According to DFT-r2SCAN, As2 S2 Ti7 (space group #44) has an AU of 0.34.

At the DFT-r2SCAN level, B2 O5 Sr1 Zn1 (space group #5) shows a one-dimensional r.m.s. amplitude of vibration of strontium atoms at 0 K of 0.043 Å, a one-dimensional r.m.s. amplitude of vibration of zinc atoms at 0 K of 0.047 Å, a one-dimensional r.m.s. amplitude of vibration of boron atoms at 0 K of 0.055 Å and a one-dimensional r.m.s. amplitude of vibration of oxygen atoms at 0 K of 0.061 Å.

At the HSE06 + SOC level, Ba2P7Cl (space group P21/m) shows a σ/τ (undoped, best-conducting axis, 900 K) of 6.1e-05 ×10¹⁸ per Ω m s, a second-highest principal conductivity over scattering time at 900 K without doping of 1.2e-05 ×10¹⁸ per Ω m s and an intrinsic conductivity per relaxation time σ/τ at 900 K along the least conductive axis of 9.2e-06 ×10¹⁸ per Ω m s.

According to r2SCAN+rVV10 and r2SCAN, DyCo(CN)6·4H2O (space group #63) has a hole Fröhlich parameter αh of 6.17.

According to HSE06 + SOC, HgCd2O3 (space group Imm2) has an undoped conductivity σ along lattice vector c divided by scattering time τ at 300 K of 0.0092 ×10¹⁸ per Ω m s, an undoped conductivity σ along lattice vector c divided by scattering time τ at 600 K of 0.35 ×10¹⁸ per Ω m s and an undoped conductivity σ along lattice vector c divided by scattering time τ at 900 K of 1.4 ×10¹⁸ per Ω m s.

According to DFT-r2SCAN, PdF4 (space group Fdd2) has a square root of the a-axis mean-square displacement of Pd at 298 K of 0.082 Å, a root-mean-square displacement of palladium atoms along b at 298 K of 0.080 Å, a root-mean-square displacement of palladium along the c axis at 298 K of 0.096 Å, a square root of the a-axis mean-square displacement of F at 298 K of 0.126 Å, a root-mean-square displacement of fluorine atoms along b at 298 K of 0.123 Å and a root-mean-square displacement of fluorine along the c axis at 298 K of 0.118 Å.

At the r2SCAN+rVV10 with HSE06 band edges level, WS2(0001) (P63/mmc) on a GaN(111)A (F-43m) substrate shows a valence band lineup (WS2 measured from GaN) of 0.24 eV and a conduction band lineup (WS2 measured from GaN) of -1.27 eV.

At the HSE06 + SOC level, n-type conduction in β-potassium ditelluride shows an absolute Seebeck coefficient S(T = 900 K) at doping level N = 1e+21 cm⁻³ of -84 μV K⁻¹.

At the DFT-r2SCAN level, Au4 P10 Sn1 (space group #160) shows a one-dimensional r.m.s. amplitude of vibration of gold atoms at 298 K of 0.168 Å, a one-dimensional r.m.s. amplitude of vibration of tin atoms at 298 K of 0.144 Å and a one-dimensional r.m.s. amplitude of vibration of phosphorus atoms at 298 K of 0.086 Å.

According to r2SCAN+rVV10, BiScO3(010) (Cc) on top of InGaAs2(112) (P-4m2) [zincblende (110)] has a work of interfacial separation of 0.81 J m⁻² and an interface dipole of -0.83 eV.

At the DFT-r2SCAN level, recoil-free γ-ray resonance absorption by gold-197 in Au2 N1 Rh1 Sr6 (space group #14) shows an Au quadrupole splitting of 1.02 mm/s, a Vzz at the Au nucleus of 8.89 ×10²¹ V/m² and an EFG asymmetry parameter η at the Au site of 0.73.

According to DFT-r2SCAN, the 197Au Mössbauer spectrum of Ta4Nb5Au (space group P4/mmm) has an Au quadrupole splitting of -1.58 mm/s, a Vzz at the Au nucleus of -14.9 ×10²¹ V/m² and an EFG asymmetry parameter η at the Au site of 0.00.

According to r2SCAN+rVV10 with HSE06 band edges, LaYO3(100) (Pnma) on a PbBi2S4(001) (Pnma) substrate (remark: this method missed its lab check) has a conduction band lineup (LaYO3 measured from PbBi2S4) of 3.49 eV.

According to r2SCAN+rVV10 and r2SCAN, S3 Sn4 Te1 (space group #6) has a m_pol (holes) of 0.60 mₑ.

According to DFT-r2SCAN, Sr5TaN4F2 (space group Amm2) has an electron DOS effective mass of 1.4 mₑ, an effective conduction band density of states (300 K) of 4.3e+19 per cm³, a separation between the lowest conduction band and the next one of the same spin of 0.35 eV, a mh of 1.5 mₑ, a hole DOS mass mdh of 1.6 mₑ and an effective density of states in the valence band at 300 K of 5e+19 per cm³.

According to r2SCAN with HSE06 band edges, a Zr antisite on the Hf site (Zr(Hf)) in Hf7 O16 Zr1 (space group #2) (2i site, fractional coordinates 0.33, 0.09, 0.97, growth regime where this defect forms most readily) has a defect formation energy E^f for a mid-gap Fermi level of 0.01 eV.